DFT results

crystal & space group & theory & remark & energy of mixing from Pt2In3 and Pt2Al3 in the P-3m1 structure [meV/atom] \\
\hline
monoclinic ordered Pt$_2$Al$_{1.5}$In$_{1.5}$ & Cm & rSCAN & doubtful: it includes the strain energy of another functional's geometry & 42.20 \\